DFT results

formula & symmetry & method & remark & electron effective mass [mₑ] & observed \\
\hline
Ta2O5 & Pmmn & PBE & - & 0.47 & - \\
alpha-Si3N4 & P31c & r2SCAN & - & 0.69 & Si3N4 (amorphous): electron mass 0.5 m_e (film, approximate value) \\
VFeP & F-43m & AM05 & doubtful: the gap is so narrow that the bands may be inverted & 0.40 & - \\
In6MoO12 & R-3 & PBEsol & - & 0.26 & - \\